Simulation summary

* In0.1875Al0.8125As0.625P0.375/CdxMg1−xS (x = 0.3125) heterojunction grown on Ge(110): HSE06 with spin–orbit coupling (remark: this method failed a lab check: barrier for electrons) conduction band offset of Cd0.3125Mg0.6875S with respect to In0.1875Al0.8125As0.625P0.375 -0.170 eV